Calculated properties

At the r²SCAN level, Mg1 Sc1 Ti1 in P4/nmm, tetragonal shows a c-axis resistivity–mean free path product of 34.40 10⁻¹⁶ Ω m².
At the r²SCAN level, B2 Co2 La1 in I4/mmm, tetragonal ((001) in-plane biaxial strain of -3%, no out-of-plane cell relaxation) shows a c-axis resistivity–mean free path product of 10.85 10⁻¹⁶ Ω m², a strain energy per atom of 31.22 meV atom⁻¹ and an average of the two in-plane principal stresses (tension taken as positive) of -13.26 GPa.
At the r²SCAN level, Ag1 Zn2 Zr3 in P4mm, tetragonal shows a c-axis resistivity–mean free path product of 31.18 10⁻¹⁶ Ω m².
At the r²SCAN level, Mg2Ni3In in R-3m shows a c-axis resistivity–mean free path product of 10.52 10⁻¹⁶ Ω m².
According to PBEsol, Ga2 N1 P1 in R3m, rhombohedral has a c-axis resistivity–mean free path product of 189.5 10⁻¹⁶ Ω m².
At the r²SCAN level, Rh3 Y2 Zn1 in R-3m, rhombohedral shows a c-axis resistivity–mean free path product of 11.37 10⁻¹⁶ Ω m².
At the PBEsol level, BaCuGe in P-6m2 (remark: doubtful: two programs disagree under PBEsol) shows a c-axis resistivity–mean free path product of 65.19 10⁻¹⁶ Ω m².
At the r²SCAN level, TiCuAl4 in I4/mmm shows a c-axis resistivity–mean free path product of 6.995 10⁻¹⁶ Ω m².
At the PBEsol level, In in R-3m, rhombohedral shows a c-axis resistivity–mean free path product of 6.769 10⁻¹⁶ Ω m² and an E − E(I4/mmm) of 10.28 meV atom⁻¹.
At the r²SCAN level, Au2 Mg1 Zn1 in P4/mmm, tetragonal shows a c-axis resistivity–mean free path product of 8.664 10⁻¹⁶ Ω m².
According to r²SCAN, Al2 Ga2 La1 in I4/mmm, tetragonal has a c-axis resistivity–mean free path product of 10.37 10⁻¹⁶ Ω m².
According to PBEsol, Ba1 Cu1 Sr1 Zn1 in R3m, rhombohedral (using the BaSrPtZn cell parameters) has a c-axis resistivity–mean free path product of 24.84 10⁻¹⁶ Ω m².
According to r²SCAN, BaAu3Ga in I4mm has a c-axis resistivity–mean free path product of 26.73 10⁻¹⁶ Ω m².
According to PBEsol, Al3 Cu2 Sr1 in P6/mmm, hexagonal (using the SrAg<sub>2</sub>Al<sub>3</sub> cell parameters) has a c-axis resistivity–mean free path product of 14.66 10⁻¹⁶ Ω m².
According to r²SCAN, Pt1 Rh2 Zn1 in I4/mmm, tetragonal has a c-axis resistivity–mean free path product of 18.31 10⁻¹⁶ Ω m².
At the r²SCAN level, Ru1 Ti2 in I4/mmm, tetragonal shows a c-axis resistivity–mean free path product of 20.47 10⁻¹⁶ Ω m² and an E − E(P4/mmm) of -10.70 meV atom⁻¹.